{"compound": "TiSiC2", "space_group": "P3m1, no. 156", "method": "DFT-PBEsol", "remark": "doubtful", "static εr": 23}
{"compound": "SnAu2MgSe4", "space_group": "C2/m, no. 12", "method": "DFT-PBEsol", "calculated bandgap energy [eV]": 0.0}
{"compound": "wurtzite GaAs", "space_group": "P63mc", "lab value": "GaAs (F-43m): hole mass 0.5 m_e (298 K)", "method": "DFT-PBEsol", "hole effective mass mh* harmonically averaged over directions [m0]": 0.079}
{"compound": "ordered Sn0.625Si0.375", "space_group": "P-43m, no. 215", "method": "DFT-PBE", "remark": "without LO-TO splitting", "highest-frequency Γ mode without LO–TO splitting [cm^-1]": 314}